## reaction Ti(CH3)2(Cp)* → Ti(CH3)(Cp)* + CH3* on Si-terminated C49-TiSi2(021) (axes a < c < b)
r²SCAN+rVV10//rev-vdW-DF2 results
remark: the same calculation in rev-vdW-DF2 missed its lab check
activation energy (E_a) relative to the adsorbed reactant state: 0.73 eV